First-principles data

Within vdW-DF-C09, Al6NiCu3Co2 in Pm, no. 6 (remark: doubtful: it includes the strain energy of another functional's geometry) is found to have an alloy formation enthalpy from the P2/m parent compounds Co5NiAl6 and Cu5NiAl6 of -27.34 meV/atom.
Al6NiCu4Co in P2/m, no. 10 was studied in PBEsol, where its alloy formation enthalpy from the P2/m parent compounds Co5NiAl6 and Cu5NiAl6 equals -25.61 meV/atom.